Relaxed structures from a DFT study of interstitial Ti in MgZnSe2 (P-4m2)

They can include metastable forms and reference structures, such as a clean host or a free molecule. Learned potentials proposed many of the starting structures, and made any amorphous part.

A periodic cell (Mg12Se24TiZn12, atomic moments summing to 1.6 μB), relaxed in r2SCAN+rVV10:
49
Lattice="-4.0806 -8.1612 -5.8158 4.0806 -8.1612 5.8158 -8.1612 4.0806 5.8158" pbc="T T T"
Zn -6.146 -6.095 -3.045
Zn -2.059 -6.085 -2.848
Se -2.004 -12.208 -1.515
Se -2.04 -8.135 -1.504
Se -2.04 -4.048 -1.4
Se -6.067 -7.786 -1.316
Mg -4.331 -4.152 -0.223
Mg -8.175 -8.082 0.041
Mg -0.011 -8.099 0.029
Mg -8.229 -4.047 -0.03
Mg -4.005 -8.036 0.088
Se -4.233 -2.181 1.313
Se -4.123 -10.176 1.431
Se 0.127 -2.084 1.401
Se 0.028 -14.266 1.505
Se 0.023 -10.182 1.511
Se -8.156 -6.042 1.546
Se -0.011 -6.011 1.538
Se -8.24 -2.027 1.523
Se -4.01 -5.974 1.588
Ti -2.058 -3.756 1.837
Zn -2.078 -10.248 2.767
Zn -6.145 -2.121 2.796
Zn -6.121 -10.18 2.867
Zn -10.19 -6.101 2.902
Zn -6.116 -6.048 2.913
Zn 2.024 -10.196 2.958
Zn -1.996 -6.346 3.055
Zn -2.064 -1.674 3.234
Se -2.225 -12.245 4.114
Se -5.965 -0.048 4.129
Se -6.146 -12.232 4.215
Se -6.095 -8.133 4.234
Se -2.076 -8.358 4.288
Se 2.042 -8.121 4.267
Se -6.14 -4.041 4.322
Se -2.049 -4.369 4.439
Mg -7.924 0.02 5.652
Mg -4.105 -8.158 5.814
Mg -0.008 -8.247 5.755
Mg -8.108 -8.139 5.79
Mg 0.032 -4.11 5.799
Mg -4.11 -4.112 5.854
Se -0.002 -6.194 7.248
Se -4.084 -2.013 7.307
Se -4.117 -6.153 7.379
Zn -2.01 -6.114 8.659
Zn -6.095 -1.981 8.719
Mg -4.068 -4.084 11.602

A periodic cell (Mg12Se24TiZn12, charge +3, atomic moments summing to 0.9 μB), relaxed in r2SCAN+rVV10 with forces of up to 0.10 eV/Å left:
49
Lattice="-4.0806 -8.1612 -5.8158 4.0806 -8.1612 5.8158 -8.1612 4.0806 5.8158" pbc="T T T"
Zn -2.41 -6.129 -3.019
Zn -6.279 -6.11 -2.828
Se -2.133 -12.284 -1.575
Se -6.174 -8.134 -1.467
Se -1.945 -8.062 -1.456
Se -1.93 -4.178 -1.476
Se -6.165 -4.079 -1.462
Mg -0.071 -12.295 -0.089
Mg -4.132 -8.134 0.046
Mg -8.205 -4.122 0.022
Mg -4.103 -4.133 -0.01
Mg 0.022 -8.488 0.245
Mg -0.005 -3.784 0.28
Se -0.022 -6.141 1.306
Se -3.919 -2.025 1.422
Se -0.23 -14.286 1.477
Se -4.078 -10.209 1.492
Se -8.206 -6.129 1.545
Se -4.14 -6.101 1.554
Se -0.025 -10.455 1.676
Se -8.181 -2.019 1.672
Se 0.02 -1.797 1.688
Zn -5.782 -2.021 2.815
Zn -6.099 -10.203 2.873
Zn -6.181 -6.188 2.888
Zn -2.096 -6.141 2.863
Zn -2.133 -10.239 2.952
Zn -10.154 -6.133 2.97
Zn -2.031 -2.008 3.022
Se -2.047 -8.164 4.247
Se 1.98 -8.162 4.216
Se -2.061 -4.115 4.239
Ti -8.177 -2.044 4.232
Se -6.143 -12.22 4.305
Se -6.143 -8.184 4.297
Se -6.242 -4.013 4.296
Se -6.259 -0.057 4.313
Mg 4.015 -8.122 5.732
Mg -4.082 -8.11 5.764
Mg -0.024 -8.096 5.773
Mg -4.075 -4.072 5.791
Mg -0.06 -4.112 5.831
Mg -4.121 -0.025 5.854
Se -4.128 -6.121 7.314
Se -4.069 -2.065 7.323
Se -0.089 -6.14 7.381
Zn -6.097 -2.057 8.641
Zn -6.09 -6.135 8.725
Zn -2.126 -6.048 8.696

A periodic cell (Mg12Se24TiZn12, charge +3, atomic moments summing to 0.9 μB), relaxed in r2SCAN+rVV10:
49
Lattice="-4.0806 -8.1612 -5.8158 4.0806 -8.1612 5.8158 -8.1612 4.0806 5.8158" pbc="T T T"
Ti -4.053 -8.18 -2.901
Zn -6.281 -5.956 -2.909
Se -2.042 -12.315 -1.501
Se -6.083 -8.178 -1.532
Se -2.02 -8.178 -1.53
Se -6.094 -4.07 -1.48
Se -2.034 -4.033 -1.498
Mg -8.149 -4.076 0.011
Mg -4.065 -4.109 0.031
Mg -4.058 -8.177 0.25
Se -8.075 -6.122 1.524
Se -0.004 -6.087 1.546
Se 0.027 -2.052 1.543
Se -8.095 -2.036 1.515
Se -4.098 -2.049 1.512
Se 0.021 -14.3 1.551
Se -4.059 -10.268 1.571
Se -0.02 -10.252 1.555
Se -4.06 -6.091 1.587
Zn -6.107 -10.217 2.913
Zn -10.002 -6.316 2.915
Zn -2.024 -6.159 2.944
Zn -2.19 -2.245 2.912
Zn -6.095 -2.063 2.948
Zn -10 -1.873 2.916
Zn -2.04 -10.199 2.951
Zn -6.071 -6.139 2.978
Se 2 -8.178 4.242
Se -6.053 -12.261 4.266
Se -6.084 -8.199 4.294
Se -2.025 -8.178 4.293
Se -6.142 -4.089 4.308
Se -2.039 -4.135 4.334
Se -6.05 0.01 4.265
Mg -8.125 -8.065 5.726
Mg -8.101 -0.117 5.704
Mg 0.001 -8.185 5.793
Mg -4.047 -8.147 5.811
Mg -4.101 -4.108 5.829
Mg -0.003 -4.093 5.834
Mg -4.154 -0.033 5.913
Mg -8.03 -4.093 5.966
Se -0.017 -6.153 7.311
Se -4.069 -6.135 7.345
Se -4.048 -2.074 7.349
Zn -6.097 -6.118 8.676
Zn -2.047 -6.117 8.699
Zn -6.091 -2.073 8.685
Mg -4.072 -4.078 11.391

A periodic cell (Mg12Se24TiZn12, atomic moments summing to 1.6 μB), relaxed in r2SCAN+rVV10 with forces of up to 0.17 eV/Å left:
49
Lattice="-4.0806 -8.1612 -5.8158 4.0806 -8.1612 5.8158 -8.1612 4.0806 5.8158" pbc="T T T"
Zn -2.182 -6.156 -2.9
Zn -6.246 -6.125 -2.933
Se -2.05 -12.286 -1.579
Se -6.246 -8.191 -1.55
Se -2.065 -8.161 -1.478
Se -6.168 -4.096 -1.538
Se -2.058 -4.14 -1.507
Mg -8.235 -4.104 -0.063
Mg -0.035 -12.302 -0.007
Mg -4.16 -8.188 -0.046
Mg 0.013 -8.208 0.024
Mg -4.111 -4.099 -0.014
Mg -8.125 -7.917 0.206
Se -4.1 -10.236 1.448
Se -8.428 -2.076 1.417
Se -3.932 -2.026 1.396
Se -0.117 -14.328 1.534
Se -0.025 -10.267 1.523
Se -4.108 -6.156 1.481
Se -0.036 -6.131 1.495
Se 0.16 -2.03 1.47
Se -8.067 -5.945 1.69
Zn -1.861 -2.051 2.716
Zn -6.146 -10.231 2.794
Zn -6.445 -2.073 2.784
Zn 1.995 -10.272 2.929
Zn -2.08 -10.238 2.876
Zn -2.085 -6.166 2.862
Zn -10.139 -6.105 2.97
Zn -6.004 -6.145 3.011
Ti -4.275 -2.063 4.09
Se -6.172 -12.222 4.215
Se -6.183 -8.248 4.235
Se 2.042 -8.163 4.202
Se -2.148 -4.094 4.237
Se -2.079 -8.196 4.252
Se -5.997 0.104 4.447
Se -6.008 -4.233 4.487
Mg -4.142 -8.212 5.745
Mg 0.004 -8.155 5.734
Mg -0.05 -4.092 5.715
Mg -8.137 -0.016 5.789
Mg -4.018 -4.373 6.011
Se -4.107 -2.066 7.165
Se -0.065 -6.117 7.256
Se -4.058 -6.354 7.482
Zn -6.131 -2.056 8.619
Zn -1.981 -6.149 8.777
Mg -4.107 -4.072 11.579

A periodic cell (Mg12Se24TiZn12, atomic moments summing to 1.6 μB), relaxed in r2SCAN+rVV10 with forces of up to 0.12 eV/Å left:
49
Lattice="-4.0806 -8.1612 -5.8158 4.0806 -8.1612 5.8158 -8.1612 4.0806 5.8158" pbc="T T T"
Mg -4.103 -8.124 -5.779
Zn -7.139 -6.213 -2.689
Se -2.068 -8.107 -1.556
Ti -4.847 -6.225 -1.618
Se -2.068 -12.233 -1.548
Se -2.042 -4.093 -1.535
Se -5.81 -8.662 -1.155
Se -5.868 -3.787 -1.238
Mg -8.014 -8.084 -0.083
Mg -8.078 -4.104 -0.064
Mg -0.039 -12.266 0.009
Mg -3.805 -8.464 0.309
Mg -3.871 -3.85 0.251
Se -0.026 -10.166 1.446
Se -4.147 -6.151 1.38
Se -8.175 -6.099 1.516
Se 0.002 -6.123 1.461
Se 0.04 -2.061 1.468
Se -8.104 -2.024 1.477
Se -0.052 -14.265 1.588
Se -3.982 -1.804 1.647
Se -4.032 -10.476 1.728
Zn -2.064 -6.151 2.788
Zn -10.145 -1.998 2.761
Zn -6.185 -10.24 2.925
Zn -1.94 -10.221 2.937
Zn 1.939 -10.184 2.911
Zn -10.201 -6.112 2.895
Zn -6.151 -6.141 2.878
Zn -1.917 -2.099 2.902
Zn -6.093 -1.994 2.901
Se -2.12 -8.14 4.177
Se -2.134 -4.163 4.166
Se -6.094 -4.071 4.214
Se -6.141 -12.267 4.322
Se -6.161 -8.173 4.269
Se 2.03 -8.137 4.277
Se -6.058 0.045 4.269
Mg -0.082 -8.164 5.679
Mg -8.129 -4.051 5.721
Mg -0.1 -4.028 5.672
Mg -4.103 -8.138 5.775
Mg -4.093 -4.056 5.802
Mg -8.103 -0.007 5.756
Se -0.457 -6.097 7.03
Se -4.244 -6.108 7.311
Se -4.098 -2.003 7.308
Zn -2.242 -6.097 8.69
Zn -6.124 -2.03 8.683

A periodic cell (Mg12Se24TiZn12, atomic moments summing to 1.6 μB), relaxed in r2SCAN+rVV10 with forces of up to 0.12 eV/Å left:
49
Lattice="-4.0806 -8.1612 -5.8158 4.0806 -8.1612 5.8158 -8.1612 4.0806 5.8158" pbc="T T T"
Zn -6.174 -6.217 -2.997
Zn -2.032 -10.389 -2.77
Zn -2.058 -5.894 -2.797
Se -5.971 -4.105 -1.722
Se -2.084 -12.385 -1.483
Se -2.09 -8.2 -1.452
Se -6.163 -8.142 -1.49
Se -2.039 -3.902 -1.483
Mg -7.884 -4.054 -0.159
Mg -0.013 -12.326 -0.014
Mg -4.133 -8.161 0.039
Mg -4.098 -4.048 0.003
Mg 0.006 -3.985 0.011
Mg -8.18 -8.111 0.052
Se -0.088 -14.415 1.426
Se -0.037 -10.222 1.405
Se -4.085 -6.089 1.517
Se -0.052 -6.064 1.457
Se -8.114 -6.003 1.509
Se -8.091 -2.102 1.477
Se -4.096 -2.002 1.504
Se -0.015 -1.933 1.518
Se -4.136 -10.212 1.556
Ti -10.209 -4.027 1.67
Zn -2.032 -10.161 2.829
Zn -6.091 -6.058 2.925
Zn -2.048 -6.089 2.893
Zn -6.095 -2.057 2.904
Zn -2.072 -1.968 2.884
Zn -6.131 -10.192 3
Se 1.837 -8.158 4.121
Se -2.088 -8.15 4.24
Se -6.128 -8.121 4.308
Se -6.091 -4.052 4.335
Se -2.039 -4.039 4.25
Se -6.123 -0.007 4.321
Se -6.123 -12.225 4.461
Mg 3.794 -8.197 5.623
Mg -4.079 -8.171 5.827
Mg -0.083 -8.132 5.8
Mg -4.036 -4.056 5.828
Mg -0.058 -4.075 5.836
Mg -8.172 -4.049 5.783
Se -4.068 -6.107 7.351
Se -0.101 -6.113 7.356
Se -4.061 -2.021 7.374
Zn -6.183 -6.102 8.593
Zn -6.174 -2.043 8.612
Zn -2.077 -6.103 8.82

A periodic cell (Mg12Se24TiZn12, charge +3, atomic moments summing to 0.9 μB), relaxed in r2SCAN+rVV10 with forces of up to 0.10 eV/Å left:
49
Lattice="-4.0806 -8.1612 -5.8158 4.0806 -8.1612 5.8158 -8.1612 4.0806 5.8158" pbc="T T T"
Zn -6.14 -6.192 -2.926
Zn -2.026 -10.538 -2.783
Zn -2.024 -5.766 -2.791
Se -2.064 -8.151 -1.659
Se -5.897 -4.084 -1.705
Se -6.138 -8.149 -1.504
Se -1.995 -3.862 -1.47
Se -2.093 -12.42 -1.431
Mg -7.837 -4.078 -0.223
Mg -4.153 -8.19 0.047
Mg -4.041 -4.054 0.03
Se -0.054 -10.182 1.421
Se 0.094 -14.401 1.501
Se -4.115 -6.117 1.485
Se -0.101 -6.08 1.473
Se -8.242 -6.018 1.511
Se -8.24 -2.126 1.504
Se -4.095 -1.998 1.498
Se 0.076 -1.91 1.537
Se -4.119 -10.219 1.565
Ti -10.202 -4.074 1.598
Zn -2.037 -10.128 2.853
Zn -6.082 -6.071 2.926
Zn -2.108 -6.116 2.912
Zn -6.072 -2.07 2.921
Zn -2.119 -1.997 2.941
Zn -6.135 -10.144 2.961
Se 1.782 -8.145 4.168
Se -2.045 -4.053 4.232
Se -2.14 -8.153 4.278
Se -6.164 -8.106 4.279
Se -6.107 -4.065 4.285
Se -6.118 -0.034 4.283
Se -6.116 -12.227 4.522
Mg 3.767 -8.173 5.568
Mg -8.152 -8.178 5.811
Mg -4.145 -8.103 5.816
Mg -0.153 -8.104 5.833
Mg -4.046 -4.055 5.807
Mg -8.12 -4.034 5.79
Mg -8.096 0.046 5.832
Mg -4.107 -0.035 5.827
Mg -0.102 -4.08 5.856
Se -4.051 -6.081 7.374
Se -0.027 -6.095 7.395
Se -4.083 -2.044 7.39
Zn -6.174 -6.045 8.57
Zn -6.202 -2.068 8.599
Zn -2.042 -6.145 8.793

A periodic cell (Mg24Se48TiZn24, charge +4), relaxed in r2SCAN+rVV10:
97
Lattice="0 8.1612 11.6317 8.1612 -12.2419 0 8.1612 12.2419 0" pbc="T T T"
Mg 4.133 -4.112 0.013
Mg 12.277 -4.045 -0.001
Mg 16.105 -0.204 0.013
Ti 2.059 2.042 0.003
Mg 8.146 8.136 0.018
Se 8.283 -10.188 1.411
Se 3.993 2.047 1.413
Se 8.177 -2.029 1.533
Se 12.257 -2.027 1.524
Se 8.198 2.04 1.459
Se 12.235 2.04 1.462
Se 8.189 6.119 1.545
Se 12.243 6.11 1.533
Se 8.168 -6.041 1.575
Se 4.115 -2.104 1.582
Se 4.103 6.194 1.58
Se 8.167 10.144 1.584
Zn 6.086 -6.07 2.897
Zn 10.217 -6.064 2.926
Zn 6.185 -2.09 2.925
Zn 10.219 -2.027 2.886
Zn 10.217 2.055 2.876
Zn 10.22 6.121 2.93
Zn 6.181 6.171 2.916
Zn 6.092 10.149 2.922
Zn 10.222 10.148 2.927
Zn 2.057 2.048 3.148
Zn 6.544 2.023 3.16
Zn 13.868 2.036 3.18
Se 6.139 -4.096 4.335
Se 10.219 -4.05 4.291
Se 2.058 -0.033 4.294
Se 6.124 -0.026 4.296
Se 10.223 0.015 4.252
Se 2.054 4.131 4.303
Se 6.112 4.094 4.261
Se 10.218 4.061 4.272
Se 14.314 4.109 4.265
Se 10.221 8.149 4.304
Se 6.133 8.157 4.33
Se 6.153 12.215 4.29
Mg 8.198 -4.098 5.8
Mg 4.096 0.02 5.844
Mg 8.208 -0.021 5.784
Mg 12.235 -0.017 5.788
Mg 4.112 4.075 5.822
Mg 8.171 4.089 5.783
Mg 12.258 4.101 5.791
Mg 4.077 8.158 5.801
Mg 8.188 8.156 5.819
Mg 12.246 8.155 5.828
Mg 8.18 12.258 5.843
Mg 8.157 16.32 5.827
Se 8.144 -2.05 7.333
Se 8.155 2.025 7.315
Se 12.29 2.031 7.317
Se 4.078 2.06 7.34
Se 4.126 6.13 7.343
Se 8.197 6.102 7.318
Se 12.255 6.106 7.332
Se 4.134 10.199 7.342
Se 8.19 10.202 7.316
Se 12.243 10.207 7.317
Se 8.206 14.299 7.341
Se 8.174 -6.113 7.354
Zn 10.222 2.487 8.41
Zn 10.218 -2.022 8.498
Zn 2.077 5.664 8.462
Zn 6.083 -2.037 8.694
Zn 6.106 2.086 8.7
Zn 6.21 6.084 8.694
Zn 14.26 6.073 8.708
Zn 10.222 6.162 8.704
Zn 6.198 10.2 8.705
Zn 10.214 10.203 8.701
Zn 10.223 14.232 8.745
Zn 6.179 14.317 8.701
Se 6.078 0.015 10.041
Se 6.196 8.147 10.044
Se 14.238 8.151 10.04
Se 6.199 12.252 10.047
Se 6.143 4.088 10.098
Se 10.222 4.125 10.125
Se 14.299 4.074 10.104
Se 10.213 8.173 10.075
Se 10.214 12.217 10.095
Se 10.219 -0.101 10.228
Se 2.045 8.271 10.227
Se 10.221 16.264 10.168
Mg 7.959 0.232 11.627
Mg 8.162 4.122 11.628
Mg 4.308 7.943 11.628
Mg 8.207 8.129 11.611
Mg 12.222 8.131 11.602
Mg 8.203 12.287 11.624
Mg 12.231 12.278 11.612
Mg 4.312 12.468 11.63

A periodic cell (Mg24Se48TiZn24, charge +2, atomic moments summing to 1.6 μB), relaxed in r2SCAN+rVV10:
97
Lattice="0 8.1612 11.6317 8.1612 -12.2419 0 8.1612 12.2419 0" pbc="T T T"
Se 8.205 -10.267 1.508
Se 8.157 -6.145 1.5
Se 4.022 -1.959 1.516
Se 8.154 -2.046 1.489
Se 12.246 -2.047 1.49
Ti 2.041 0.012 1.519
Se 4.046 1.973 1.507
Se 8.155 2.041 1.493
Se 12.255 2.04 1.497
Se 4.083 6.097 1.498
Se 8.147 6.14 1.496
Se 12.243 6.138 1.505
Se 8.217 10.287 1.514
Zn 10.201 -6.041 2.842
Zn 10.188 6.026 2.84
Zn 6.121 -6.122 2.883
Zn 6.159 -2.013 2.905
Zn 10.201 -2.029 2.879
Zn 6.166 2.025 2.919
Zn 10.203 2.01 2.876
Zn 14.248 2.024 2.92
Zn 6.114 6.123 2.884
Zn 6.081 10.23 2.906
Zn 2.049 2.342 3.005
Zn 10.202 9.916 3.042
Se 6.112 -4.067 4.245
Se 2.042 0.009 4.187
Se 10.199 4.032 4.25
Se 6.119 8.175 4.247
Se 10.198 -4.055 4.262
Se 6.14 0.001 4.283
Se 10.202 -0.011 4.268
Se 14.263 0 4.287
Se 6.099 4.075 4.255
Se 14.308 4.076 4.258
Se 2.047 4.235 4.373
Se 10.192 7.996 4.364
Mg 8.155 -4.071 5.777
Mg 4.103 0.028 5.782
Mg 8.188 -0.017 5.823
Mg 12.213 -0.02 5.824
Mg 8.158 4.04 5.767
Mg 12.243 4.039 5.765
Mg 8.102 8.138 5.839
Mg 12.284 8.137 5.832
Mg 4.076 8.168 5.781
Mg 8.141 12.271 5.784
Mg 4.125 4.114 5.862
Mg 16.289 4.114 5.858
Se 8.177 -2.063 7.347
Se 4.079 2.043 7.322
Se 8.155 2.03 7.329
Se 12.246 2.028 7.328
Se 8.163 6.069 7.299
Se 12.226 6.069 7.295
Se 8.185 10.229 7.273
Se 12.21 10.227 7.271
Se 8.166 14.285 7.322
Se 8.178 -6.076 7.358
Se 4.074 6.165 7.364
Se 4.06 10.174 7.35
Zn 6.087 -1.988 8.639
Zn 6.146 10.256 8.642
Zn 10.197 -2.025 8.742
Zn 6.123 2.032 8.712
Zn 10.201 2.054 8.695
Zn 2.044 6.104 8.743
Zn 6.148 6.064 8.68
Zn 10.195 6.092 8.695
Zn 14.254 6.066 8.654
Zn 10.198 10.213 8.696
Zn 6.119 14.278 8.708
Zn 10.202 14.267 8.702
Se 6.29 8.169 9.963
Se 10.2 8.157 10.039
Se 14.111 8.165 9.956
Se 6.119 -0.012 10.091
Se 10.2 0.005 10.092
Se 2.041 4.071 10.091
Se 6.104 4.074 10.104
Se 10.198 4.072 10.092
Se 14.295 4.08 10.092
Se 6.118 12.233 10.089
Se 10.201 12.24 10.086
Se 2.04 8.16 10.258
Mg 4.344 8.171 11.436
Mg 16.056 8.176 11.434
Mg 8.165 -0.006 11.594
Mg 4.064 4.088 11.613
Mg 8.157 4.063 11.608
Mg 12.243 4.064 11.602
Mg 8.22 8.161 11.615
Mg 12.181 8.162 11.613
Mg 4.073 12.236 11.594
Mg 8.16 12.251 11.605
Mg 12.237 12.252 11.611
Mg 8.172 16.337 11.605

A periodic cell (Mg24Se48TiZn24, atomic moments summing to 1.6 μB), relaxed in r2SCAN+rVV10:
97
Lattice="0 8.1612 11.6317 8.1612 -12.2419 0 8.1612 12.2419 0" pbc="T T T"
Mg 8.154 4.097 -0.001
Se 12.097 -2.151 1.321
Se 8.288 10.105 1.372
Se 8.171 -10.222 1.487
Se 8.17 -6.135 1.494
Se 4.104 -2.053 1.489
Se 8.139 -2.049 1.483
Se 4.077 2.023 1.482
Se 8.184 2.025 1.484
Se 12.254 2.022 1.488
Se 12.244 6.108 1.5
Se 4.129 6.168 1.529
Se 8.128 6.169 1.53
Ti 6.104 8.51 1.869
Zn 10.194 -2.089 2.84
Zn 6.128 1.886 2.826
Zn 14.293 2.21 2.842
Zn 6.127 -6.069 2.881
Zn 10.204 -6.124 2.89
Zn 6.124 -2.086 2.865
Zn 2.042 2.009 2.881
Zn 10.221 2.014 2.882
Zn 10.211 6.121 2.892
Zn 10.219 10.154 2.861
Zn 6.13 5.803 3.024
Zn 6.093 10.584 3.276
Se 2.034 -0.037 4.25
Se 10.235 -0.039 4.239
Se 6.129 -4.075 4.287
Se 10.192 -4.095 4.269
Se 6.126 -0.087 4.254
Se 6.129 3.813 4.317
Se 2.046 4.061 4.255
Se 10.212 4.063 4.256
Se 14.287 4.18 4.278
Se 10.227 8.144 4.28
Se 6.132 7.764 4.417
Se 14.301 0.42 4.491
Mg 8.179 -0.059 5.743
Mg 8.164 -4.113 5.813
Mg 4.083 -0.05 5.757
Mg 4.069 4.048 5.805
Mg 8.189 4.047 5.802
Mg 0.009 4.074 5.798
Mg 12.246 4.072 5.795
Mg 4.067 8.12 5.797
Mg 8.191 8.117 5.804
Mg 12.258 8.138 5.817
Mg 12.212 0.055 5.851
Mg 8.221 12.293 5.859
Se 8.175 -2.06 7.316
Se 4.104 1.977 7.283
Se 8.14 1.97 7.267
Se 4.075 6.089 7.324
Se 8.169 6.083 7.321
Se 12.259 6.099 7.344
Se 4.103 10.195 7.287
Se 8.163 10.193 7.294
Se 12.244 10.187 7.324
Se 8.153 -6.146 7.35
Se 12.237 2.079 7.381
Se 8.185 14.322 7.391
Zn 10.228 -2.061 8.68
Zn 6.132 -2.049 8.692
Zn 6.128 2.003 8.684
Zn 10.149 1.966 8.653
Zn 2.052 6.124 8.699
Zn 6.123 6.095 8.691
Zn 10.197 6.121 8.681
Zn 6.13 10.194 8.688
Zn 10.195 10.192 8.695
Zn 10.262 14.221 8.682
Zn 14.282 6.108 8.751
Zn 6.129 14.294 8.754
Se 2.18 4.033 9.993
Se 10.053 4.025 9.967
Se 6.127 -0.017 10.083
Se 10.221 -0.026 10.082
Se 6.121 4.046 10.055
Se 6.126 8.147 10.062
Se 2.051 8.159 10.068
Se 10.199 8.155 10.059
Se 14.287 8.165 10.09
Se 6.126 12.228 10.095
Se 10.194 12.218 10.1
Se 6.121 16.331 10.217
Mg 12.027 4.009 11.447
Mg 8.361 16.277 11.475
Mg 8.172 -0.02 11.6
Mg 4.121 4.067 11.616
Mg 8.129 4.069 11.61
Mg 0.012 8.119 11.597
Mg 4.086 8.141 11.587
Mg 8.166 8.146 11.585
Mg 12.234 8.129 11.589
Mg 12.246 12.227 11.604
Mg 4.093 12.257 11.626

A periodic cell (Mg24Se48TiZn24, charge +1, atomic moments summing to 2.2 μB), relaxed in r2SCAN+rVV10:
97
Lattice="0 8.1612 11.6317 8.1612 -12.2419 0 8.1612 12.2419 0" pbc="T T T"
Se 8.158 -10.271 1.496
Se 8.154 -6.152 1.505
Se 4.064 -1.976 1.501
Se 8.154 -2.048 1.51
Se 12.242 -2.043 1.504
Ti 2.029 0.003 1.548
Se 4.068 1.973 1.499
Se 8.148 2.039 1.508
Se 12.241 2.037 1.508
Se 4.082 6.098 1.502
Se 8.149 6.132 1.502
Se 12.239 6.126 1.508
Se 8.157 10.269 1.493
Zn 6.118 -6.13 2.889
Zn 10.2 -6.069 2.858
Zn 6.131 -2.02 2.903
Zn 10.201 -2.037 2.886
Zn 6.129 2.019 2.91
Zn 10.196 2.018 2.883
Zn 14.263 2.015 2.906
Zn 6.115 6.119 2.889
Zn 10.191 6.056 2.86
Zn 6.099 10.225 2.903
Zn 2.034 2.231 3.035
Zn 10.19 10.021 3.039
Se 6.114 -4.079 4.256
Se 10.199 -4.069 4.271
Se 2.03 0.009 4.305
Se 6.132 -0.003 4.294
Se 10.194 -0.009 4.271
Se 14.256 -0.002 4.295
Se 10.191 4.046 4.258
Se 6.099 4.073 4.265
Se 14.291 4.067 4.265
Se 2.036 4.19 4.346
Se 10.186 8.049 4.331
Se 6.113 8.168 4.259
Mg 8.154 -4.078 5.791
Mg 4.098 0.026 5.811
Mg 8.175 -0.019 5.824
Mg 12.209 -0.018 5.825
Mg 8.151 4.038 5.784
Mg 12.233 4.038 5.776
Mg 16.285 4.102 5.848
Mg 8.111 8.144 5.832
Mg 12.266 8.143 5.818
Mg 4.077 8.164 5.802
Mg 8.124 12.268 5.814
Mg 4.106 4.1 5.853
Se 4.078 2.047 7.347
Se 8.152 2.023 7.342
Se 12.241 2.026 7.338
Se 8.163 6.077 7.304
Se 12.219 6.076 7.297
Se 8.168 10.218 7.302
Se 12.213 10.215 7.294
Se 8.156 14.293 7.345
Se 8.168 -6.096 7.362
Se 8.17 -2.062 7.354
Se 4.06 6.145 7.367
Se 4.053 10.183 7.359
Zn 6.087 -2.006 8.659
Zn 6.12 2.033 8.731
Zn 10.199 2.038 8.711
Zn 6.139 6.064 8.683
Zn 10.191 6.092 8.703
Zn 14.246 6.068 8.666
Zn 6.131 10.25 8.669
Zn 10.193 10.21 8.704
Zn 6.112 14.282 8.726
Zn 10.197 14.279 8.723
Zn 10.19 -2.046 8.764
Zn 2.032 6.127 8.771
Se 6.269 8.161 9.979
Se 14.116 8.155 9.973
Se 6.112 -0.014 10.098
Se 10.195 0.002 10.107
Se 2.032 4.074 10.111
Se 6.108 4.074 10.115
Se 10.194 4.068 10.101
Se 14.279 4.077 10.106
Se 10.192 8.153 10.055
Se 6.112 12.238 10.102
Se 10.193 12.24 10.095
Se 2.031 8.163 10.246
Mg 4.317 8.158 11.47
Mg 16.066 8.159 11.461
Mg 8.155 -0.028 11.611
Mg 4.065 4.092 11.629
Mg 8.157 4.065 11.624
Mg 12.232 4.071 11.617
Mg 8.204 8.157 11.628
Mg 12.181 8.16 11.623
Mg 4.07 12.219 11.617
Mg 8.155 12.244 11.616
Mg 12.231 12.241 11.615
Mg 8.155 16.339 11.62
